a film of Pt(110) on MgAu(110) was studied in r²SCAN+rVV10, where its separation work equals 3.38 J/m^2, its d_min (film–substrate) equals 2.52 angstrom and its contact potential difference Φ(film) − Φ(substrate) equals 1.25 eV. a film of AlN(11-20) on RbTmS2(10-14) was studied in r²SCAN+rVV10, where its separation work equals 0.862 J/m^2, its d_min (film–substrate) equals 2.31 angstrom and its interface dipole equals 1.08 eV. a film of SrNbO3(101) on SrO(100) was studied in r²SCAN+rVV10 (remark: this method failed a lab check: work of separation), where its separation work equals 1.33 J/m^2. a film of Y2C(0001) on SrSn2As2(0001) was studied in r²SCAN+rVV10, where its separation work equals 1.31 J/m^2, its d_min (film–substrate) equals 3.12 angstrom and its contact potential difference Φ(film) − Φ(substrate) equals 0.176 eV.